Computed values

amorphous ternary oxide containing indium and zinc in a mole ratio of 5 to 1, hydroxyl's O at an O vacancy holding two H (charge +2) | HSE06 ΔSCF on r²SCAN geometries (remark: a learned potential made the glass; some sites include a lasting rearrangement of the glass) | 1σ spread of the O 1s core-level binding-energy shift over 7 sites 0.27 eV
a-In–Ga–Zn–O with cation ratio In:Ga:Zn = 3:1:2, O atom (of those within 4 Å) whose 1s level changes most at interstitial H (charge -1) | LAK ΔSCF on r²SCAN geometries (remark: not checked against measurements; a learned potential made the glass; some sites aren't minima in HSE06; some sites include a lasting rearrangement of the glass; most sites probably have a lower form) | 1σ spread of the O 1s core-level binding-energy shift over 28 sites 0.34 eV
amorphous ternary oxide containing gallium and zinc in a mole ratio of 5 to 1, O atom (of those within 4 Å) whose 1s level changes most at an O vacancy holding one H (charge -1; with two electrons trapped on metals) | HSE06 ΔSCF on r²SCAN geometries (remark: not checked against measurements; a learned potential made the glass; some sites include a lasting rearrangement of the glass) | 1σ spread of the O 1s core-level binding-energy shift over 27 sites 0.49 eV
amorphous ternary oxide containing indium and zinc in a mole ratio of 2 to 1, O atom (of those within 4 Å) whose 1s level changes most at an O vacancy holding one H (charge -1; with two electrons trapped on metals) | LAK ΔSCF on r²SCAN geometries (remark: not checked against measurements; a learned potential made the glass; most sites may ionize in a larger cell; some sites aren't minima in HSE06; some sites include a lasting rearrangement of the glass; most sites are probably less stable than at charge +1) | 1σ spread of the O 1s core-level binding-energy shift over 22 sites 0.41 eV